Q: What does GGA-PBE give for a (10-10)-oriented surface of 1T-nickel ditelluride (16.6 Å slab) (remark: doubtful)?
A: The density of states N(E) averaged over approximately EF ± 0.2 eV is 0.608 states/eV per atom.